bare W(110), surface W atom (bonded to 10 W, and to O, C and Mo of the adsorbate; 0.1 Å above the adsorbate-free surface's top heavy atom) beside the adsorbed product of the step Mo(CO)6 → Mo(CO)5* + CO*, coverage 0.88 per nm² by PBEsol ΔSCF on r2SCAN+rVV10 geometries (remark: its lab check passed, but had no case like this; the product may have lower forms) -> W 4f7/2 core-electron binding energy (CEBE) from EF on a scale anchored to one measured line 31.45 eV, XPS chemical shift of W 4f7/2 from the substrate component 0.06 eV